{"compound": "near-interface O dangling bond bonded to two Hf for a-HfO2 on 1L-WSe2", "system": "at a depth of 1.2 Å in amorphous HfO2 from interface 2", "method": "TASK", "remark": "one site in one model; shallow levels aren't counted", "thermodynamically stable charge state over the entire 1L-WSe2 band gap [e]": -1}